At the SCAN level, O₄PbTiZn (No. 107) shows a reciprocal of the direction-averaged inverse hole effective mass of 1.004 m_e.

At the optB88-vdW level, BGaN₃Sc (No. 156) shows a reciprocal of the direction-averaged inverse hole effective mass of 0.639 m_e.

According to DFT-PBEsol, TlGaTeSe (Amm2) has a reciprocal of the direction-averaged inverse hole effective mass of 0.459 m_e and a ΔE relative to the Ima2 configuration of -2.339 meV atom⁻¹.

At the DFT (LDA) level, MnO₆Sr₂Ti (No. 225) (+3.6% shear deformation between [001] and [110]) (remark: doubtful) shows a reciprocal of the direction-averaged inverse hole effective mass of 2.680 m_e.

According to LAK, a sheet of MoWS4 (+4.5% uniaxial strain in its plane, at right angles to a shortest lattice vector, other dimensions held) has a reciprocal of the direction-averaged inverse hole effective mass of 1.806 m_e.

According to DFT-PBE, Zn2Ga3AlO8 (R-3m) has a reciprocal of the direction-averaged inverse hole effective mass of 2.033 m_e.

According to DFT-PBEsol, Sn3ZnO4 (Cm) (remark: doubtful) has a reciprocal of the direction-averaged inverse hole effective mass of 3.661 m_e.

At the DFT-PBE level, ZrO2 (P42/nmc) (+2.25% shear strain between [110] and [001]) (remark: doubtful) shows a reciprocal of the direction-averaged inverse hole effective mass of 1.485 m_e.

At the DFT (LDA) level, ordered Sn₀.₅Ge₀.₅Se₀.₂₅S₀.₅Te₀.₂₅ (No. 6) (uniaxial strain ∥ [001]: +0.8%) shows a reciprocal of the direction-averaged inverse hole effective mass of 0.396 m_e.

According to DFT (LDA), ordered Hf₀.₅Zr₀.₂₅Ti₀.₂₅O₂ (No. 25) has a reciprocal of the direction-averaged inverse hole effective mass of 1.582 m_e.

At the r²SCAN+rVV10 level, BiO₄Se₂Y₃ (No. 38) (+0.5% biaxial strain parallel to (010)) (remark: doubtful: the k-points may have missed a band edge, or a crossing of bands) shows a reciprocal of the direction-averaged inverse hole effective mass of 0.738 m_e.

At the vdW-DF2 level, Sr2ZrSnO6 (Pmna) (remark: doubtful) shows a reciprocal of the direction-averaged inverse hole effective mass of 2.215 m_e.

According to DFT-PBE, BiGa₂LaO₆ (No. 155) has a reciprocal of the direction-averaged inverse hole effective mass of 1.533 m_e.

According to DFT-PBE, GaInN₆Sc₄ (No. 12) has a reciprocal of the direction-averaged inverse hole effective mass of 0.551 m_e.

According to WC, ordered AlP₀.₅Sb₀.₅ (No. 160) (uniaxial strain ∥ [0001]: -3%) has a reciprocal of the direction-averaged inverse hole effective mass of 0.222 m_e.

At the r²SCAN+rVV10 level, I₂SSb₂Se (No. 31) (remark: doubtful) shows a reciprocal of the direction-averaged inverse hole effective mass of 1.072 m_e.

According to GFN1-xTB (tight binding), ordered MoS₁.₅Se₀.₅ (No. 156) (uniaxial strain ∥ [11̄00]: +3.6%) (remark: doubtful: it relaxed to a cell whose proportions differ from the given one's by over 8%) has a reciprocal of the direction-averaged inverse hole effective mass of 1.219 m_e, an energy difference ΔE with respect to the unstrained lattice of 9.030 meV atom⁻¹ and a uniaxial tensile stress (negative in compression) of 4.204 GPa.

At the rVV10 level, SnF2Br2 (Cmmm) (-1.2% biaxial strain in the (010) plane) (remark: doubtful) shows a reciprocal of the direction-averaged inverse hole effective mass of 3.247 m_e.

According to DFT (LDA), Al₃As₅In₃P (No. 8) ([001] axis strained by -4.5%, remaining dimensions unchanged) has a reciprocal of the direction-averaged inverse hole effective mass of 0.147 m_e.

According to DFT-PBE, CaCdF₄ (No. 166) (+1.5% biaxial strain parallel to (101̄0)) (remark: doubtful) has a reciprocal of the direction-averaged inverse hole effective mass of 4.029 m_e.

According to DFT-PBEsol, YNbO4 (P-4m2) (at 20 GPa) has a reciprocal of the direction-averaged inverse hole effective mass of 1.232 m_e.

At the r²SCAN+rVV10 level, ordered In₀.₅Ga₀.₅S₀.₅Se₀.₅ (No. 160) (uniaxial strain ∥ [112̄0]: -3%) shows a reciprocal of the direction-averaged inverse hole effective mass of 0.346 m_e.

According to DFT-PBE, β-silicon nitride (No. 176) (+0.75% shear deformation between [112̄0] and [11̄00]) has a reciprocal of the direction-averaged inverse hole effective mass of 1.043 m_e, an energy difference ΔE with respect to the unstrained lattice of 0.205 meV atom⁻¹ and a shear component of the stress tensor of 0.837 GPa.

At the DFT-PBEsol level, ordered In₀.₅Al₀.₅N (No. 187) shows a reciprocal of the direction-averaged inverse hole effective mass of 0.590 m_e.